α-quartz SiO2 (space group P3221), Al on Si's site next to N on O's site, charge 0, spin 1, about C1 symmetry, nucleus: O with 2 Si at 1.59 to 1.62 Å, 2.61 Å from the atom with the most spin by HSE06 => isotropic ¹⁷O hyperfine constant A_iso -8.94 MHz, b(¹⁷O) in A∥ = a + 2b -2.76 MHz, e²qQ/h for ¹⁷O -5.12 MHz, electric field gradient asymmetry parameter 0.18, spin-up minus spin-down electron count in the atom's Voronoi cell 0.034 electrons, s-orbital spin population in the atom's PAW sphere 0.002 electrons
m-hafnium dioxide, N_O–H_i, charge +1, spin 1/2, on the O site with 3 Hf at a mean 2.08 Å, about C1 symmetry, nucleus: O with 4 Hf at 2.15 to 2.29 Å, 2.57 Å from the atom with the most spin by PBEsol on HSE06 geometries (remark: this charge is never the stable one) => isotropic ¹⁷O hyperfine constant A_iso -5.51 MHz, b(¹⁷O) in A∥ = a + 2b -7.23 MHz, e²qQ/h for ¹⁷O -0.54 MHz, spin-up minus spin-down electron count in the atom's Voronoi cell 0.044 electrons
sapphire (aluminium oxide), C_Al–V_Al, charge +2, spin 2, about C1 symmetry, nucleus: O with 4 Al at 1.87 to 2.00 Å, 4.9 Å from the atom with the most spin by r²SCAN on HSE06 geometries (remark: the ground state is unsure; in a test radical the isotropic part was over 25% off the all-electron value) => isotropic ¹⁷O hyperfine constant A_iso -8.38 MHz, b(¹⁷O) in A∥ = a + 2b -6.47 MHz